Simulation summary

Within MACE-MPA-0 (machine-learned potential), NaBaSrO₆I (#216) (remark: doubtful: the cell and its end members may not have kept one structure) is found to have an E_mix (ref. NaBa₂O₆I and NaSr₂O₆I, both Fm3̄m) of 6.130 meV per atom.